Computed values

Q: What does HISS give for regular Si-Si bonding site near the interface of Si(001) with SiO₂ (1.6 Å on the Si side of interface 2, site with 1 O and 3 Si bonded neighbours) (remark: one site in one model; shallow levels aren't counted)?
A: The q for all EF within the Si band gap is 0.00 e.

Q: What does hybrid DFT (HSE06) give for a Si dangling bond (backed by two Si and one O) with added F near the interface of HfO2 on Si(001) (0.6 Å into the Si from interface 2, the lower (001) face of Si against HfO2) (remark: one site in one model; shallow levels aren't counted; a lower structure may be missing)?
A: The q for all EF within the Si band gap is 0.00 e.

Q: What does TASK give for V_O near the Si₄O₅N₂/Si(001) interface (2.8 Å from interface 1 in a-Si₄O₅N₂, coordinated by 2 Si) (remark: one site in one model; shallow levels aren't counted; includes a wider rearrangement of the stack)?
A: The q for all EF within the Si band gap is 0.00 e.

Task: estimate the TASK result for an O vacancy near the interface of HfO2/SiO2 on Si(001) (2.2 Å into the amorphous SiO2 from interface 4, the lower (001) face of Si against SiO2, at a site bonded to 2 Si) (remark: one site in one model; shallow levels aren't counted).
Answer: q for all EF within the Si band gap 0.00 e

Q: What does DFT (r2SCAN) give for an N dangling bond (backed by two Si) with S in place of the N near the interface of Si3N4 on Si(001) (0.6 Å into the a-Si₃N₄ from interface 2) (remark: one site in one model; shallow levels aren't counted)?
A: The q for all EF within the Si band gap is 0.00 e.

Task: estimate the HISS result for an N dangling bond (backed by two Si) near the interface of Si2N2O on Si(001) (4.7 Å into the amorphous Si2N2O from interface 2) (remark: one site in one model; shallow levels aren't counted).
Answer: q for all EF within the Si band gap -1 e